Q: What does r²SCAN give for N on O's site in amorphous InGaZnO4 of low density (5.24 g/cm³) (mean over sites) (remark: a learned potential made the glass; not checked against measurements, and a related check on crystals missed)?
A: The energy of the oxygen vacancy filling reaction with half a molecule of N2 (defect charge 0 unfilled and -1 filled, Fermi level at the conduction band minimum, negative if favoured) is 0.34 eV and the energy of the oxygen vacancy filling reaction with half a molecule of N2 (defect charge +2 unfilled and -1 filled, Fermi level at the conduction band minimum, negative if favoured) is 0.32 eV.